Calculated properties

With PET-MAD-S 1.6 (machine-learned potential), we obtain for Ag2PbSeTe2 [Cmc2_1] an E_form of -0.13 eV per atom.
With MACE-MPA-0 (machine-learned potential), we obtain for RhPt2Si [C2/m] an E_form of -0.53 eV per atom.
With HSE06, we obtain for Nb5AlC2 [P-6m2] (remark: doubtful: it includes the strain energy of another functional's geometry) an E_form of -0.51 eV per atom.
With r²SCAN+D3(BJ), we obtain for Ca2Mg2Au4AlGa [C222] an E_form of -0.65 eV per atom.
With PBEsol, we obtain for CoTe5 [P2/m] an E_form of 0.03 eV per atom.
With PET-OMat-S (machine-learned potential), we obtain for TaTiSn2C4 [P3m1] an E_form of 0.41 eV per atom.
Calculations on Ti4IrPt3Ge4 [P-43m] with r²SCAN yield an E_form of -0.93 eV per atom.
With r²SCAN, we obtain for InBSb2 [C222] an E_form of 0.57 eV per atom.
With r²SCAN+SOC, we obtain for In2GaBP4 [Pmm2] an E_form of -0.22 eV per atom.
Calculations on Pd4CuAuSn4 [C2/m] with rev-vdW-DF2 (remark: doubtful: it includes the strain energy of another functional's geometry) yield an E_form of -0.37 eV per atom.
With r²SCAN-L, we obtain for ScV2B6 [P6/mmm] an E_form of -0.77 eV per atom.
With r²SCAN, we obtain for Ca2TeCl2 [P-3m1] an E_form of -2.37 eV per atom.
Calculations on SrLa2SnO6 [R3] with HSE06 yield an E_form of -2.83 eV per atom.
With LAK, we obtain for AlB4As5 [R3m] (remark: doubtful: it includes the strain energy of another functional's geometry) an E_form of -0.03 eV per atom.
Calculations on Sr2SSe [P4/mmm] with r²SCAN yield an E_form of -2.41 eV per atom.
With r²SCAN+SOC, we obtain for Ag3Si2 [R-3m] an E_form of 0.33 eV per atom.